Computed values

Formula & System & Functional & Remark & Core-level N 1s binding-energy shift (relative to N bonded to 2 C and Si in gaseous SiMe3(NC4H8)) [eV] & Initial-state part of the N 1s shift (relative to N bonded to 2 C and Si in gaseous SiMe3(NC4H8)) [eV] & Final-state (screening) part of the N 1s shift (relative to N bonded to 2 C and Si in gaseous SiMe3(NC4H8)) [eV] \\
\hline
amorphous SiO2 with 4.1 OH groups/nm² & N atom (in a molecule with no bond to the surface; bonded to 2 C and Si; accepting an H bond from O) of intact adsorbed trimethyl(pyrrolidino)silane, adsorbed at a surface density of 0.69 × 10¹⁴ per cm² & r²SCAN ΔSCF on r²SCAN+rVV10 geometries & not checked against measurements; one small patch, and a learned potential made the glass; the surface is metastable, as it has a lower form; at best metastable, as a reacted form is lower & 0.90 & 1.70 & -0.80 \\